Simulation summary

compound  case  theory  remark  result
ZnF₂(110) slab with one more ZnF₂ unit  ligand transfer F* + BCl3 → Cl* + BFCl2, which hands Cl to the added Zn atom (originally bonded to 5 F), 1.65 nm² surface cell  ωB97M-V//r²SCAN+rVV10  r2SCAN+rVV10 missed its lab check on barriers; the product has a lower form  overall barrier height with desorption, max(Ej − Ei) for state j after state i 0.82 eV
SiO₂(101) (α-cristobalite) with a surface hydroxyl density of 4.9 nm⁻² in the form of single silanols  etch step (*NH)3SiF + HF(g) + HF(g) → (*NH)2SiF2 + *NH2 + HF(g) (HF breaking the Si-N back bond, with a second HF as the proton's relay; NH in place of three of the site's O neighbours), 1.63 nm² surface cell  ωB97M-V//r²SCAN+rVV10 with a CCSD(T) cluster correction  r2SCAN+rVV10 missed its lab check on barriers; a better way to the gas may need less; a higher saddle may lie on the way; the saddle covers only a later part of the step  overall barrier height with desorption, max(Ej − Ei) for state j after state i 0.45 eV
fluorine-passivated β-Ga₂O₃(010) with 11.6 fluorine atoms per nm²  ligand transfer F* + Hhfac → hfac* + HF, which hands hfac to a top Ga atom (originally bonded to 3 F and 2 O), 1.37 nm² surface cell  RPBE//r²SCAN+rVV10  r2SCAN+rVV10 missed its lab check on barriers; a lower path may exist; a more strongly bound state lies off this path; the surface is metastable, as it has a lower form  overall barrier height with desorption, max(Ej − Ei) for state j after state i 0.98 eV
outward diffusion of B at the Mo/Si-terminated tetragonal MoSi2(110) surface  1.9 B atoms/nm², from its most stable site 2.15 to 4.3 Å deep to that up to 2.15 Å deep  RPBE on rescaled rev-vdW-DF2 geometries  not checked against measurements; a lower minimum on the inner side makes the barrier from there higher; the saddle leads to a state with a displaced host atom  zero-point-exclusive overall barrier height 1.13 eV